Simulation summary

## MnCrTi2O6 in P1, no. 1
PBE+U results
a: 5.119 Å
lattice parameter b: 5.182 Å
c-axis length: 5.564 Å

## Ti2Hf2CN3 in R-3m, no. 166, +3% uniaxial strain along [0001]
GGA-PBE results
a: 3.128 Å
c-axis length: 31.35 Å
density: 9.500 g/cc
mean nearest-neighbour (NN) spacing: 2.214 Å
minimum distance from Ti to its nearest neighbors: 2.162 Å
maximum first-shell bond length around titanium: 2.216 Å